Calculated properties

Calculations on the v_O^{0} defect (5-fold site) in Ca6VO8 (I4/mmm) (simulation box of 30 atoms) with OFR2 yield a spin polarisation near the Fermi level of 96.61 %, a net spin moment of the cell of 4 μB and a largest spin moment on one atom of 1.537 μB.

Calculations on the (11-20) facet of Co3PtCu3 (R3m) (5.1 Å slab) with DFT (r2SCAN) (remark: doubtful) yield a spin polarisation near the Fermi level of -30.61 %.

Calculations on C substituting for N (next to 3 V and 3 Zr) in Zr2Ti2VN5 (R3m) (1 in 20) with DFT (r2SCAN) (remark: doubtful: the cells may be in different spin or electronic states, so their differences needn't come from the stated change) yield a spin polarisation near the Fermi level of 0.78 %, a net spin moment of the cell of 0.425 μB and a largest spin moment on one atom of 1.646 μB.

Calculations on the (001) facet of K2IrO4 (C2/m) (11.6 Å slab) with DFT (LDA) (remark: doubtful: the smearing may have much effect on the result) yield a spin polarisation near the Fermi level of 73.82 % and a largest spin moment on one atom of 0.376 μB.